formula, space group, theory, result
F4NaO2Re, "P-421m, #113", HSE06, calculated band gap 5.05 eV
Y2MnGa8, P4/mmm, r2SCAN, B_0 74 GPa
CaLa2NSn, "P4/mmm, #123", r2SCAN+rVV10, shear modulus 48.2 GPa; elastic modulus (E) 118 GPa; Poisson's coefficient ν 0.23; theoretical density 5.90 g/cm^3; bulk modulus under hydrostatic loading 72.3 GPa; universal anisotropic index 0.15
AgPdPtO4, Imma, r2SCAN, net spin moment 0.00 μ_B/atom
PdRhZn2, "Fm-3m, #225", r2SCAN, calculated band gap 0.00 eV
Cl5MgNaRb2, "Cmc21, #36", r2SCAN+rVV10 shifted to the HSE06 gap, refractive index n (λ → ∞) 1.61; electronic contribution to the dielectric constant 2.58; real refractive index (589 nm) 1.63; static electronic birefringence 0.011; 589 nm birefringence 0.011; Abbe number V_d 50
Se4Tc2V, "P1, #1", r2SCAN, ω_p 0.46 eV; Fermi velocity v_F (rms) 1.68 ×10⁵ m/s; bulk resistivity × electron mean free path 468 ×10⁻¹⁶ Ω m²; lowest plasma frequency ω_p 0.23 eV; largest principal plasma frequency 0.70 eV; product of resistivity and electron mean free path along the most favourable axis 228 ×10⁻¹⁶ Ω m²
O4VZn2, "C2/m, #12", r2SCAN+U, average partial charge on zinc by Bader partitioning 1.34 e; average partial charge on vanadium by Bader partitioning 2.22 e; average partial charge on oxygen by Bader partitioning -1.23 e
Ca3Cu4Si2, "C2/m, #12", r2SCAN, worst-axis resistivity scaling figure of merit ρ_0 × λ 73.0 ×10⁻¹⁶ Ω m²
Br4ClN5Sr10, "R-3m, #166", r2SCAN, hole eff. mass (ab plane) 11 m_e
Na2C6O6S2Cl4·2H2O, "P21/c, #14", r2SCAN+rVV10, hole effective mass along [010] 1.1 m_e; m_h* along c 1.3 m_e
Ca2S3Sr, "P-3m1, #164", r2SCAN, m*_DOS (electrons) 1.1 m_e; electron effective density of states (Nc) at room temperature 2.8e+19 cm^-3; energy difference between the first and second conduction bands 1.69 eV; hole effective mass m_h* 0.92 m_e; hole DOS mass m_dh 1.3 m_e; N_v at room temperature 3.9e+19 cm^-3